{"formula": "yttrium silver telluride (YAgTe2)", "sg": "P-42_1m", "xc": "DFT-HSE06", "theoretical least direct gap [eV]": 1.48}
{"formula": "LuPtIn intermetallic", "sg": "P-62m", "xc": "DFT-r2SCAN", "energy of formation [eV/atom]": -1.1}